Calculated properties

r2SCAN predicts that SrCuHg₂F₈ [No. 2] has a m_h* (∥ a) of 6.7 m_0.